{"compound": "CuFeBr3I", "space_group": "P1", "method": "DFT (LDA)", "maximum site-projected spin moment [μ_B]": 3.673}